Computed values

| formula | space group | method | magnetic moment per atom [Bohr magnetons per atom] |
|---|---|---|---|
| AsBiCs2Pb | C2/m | r²SCAN | 0.00 |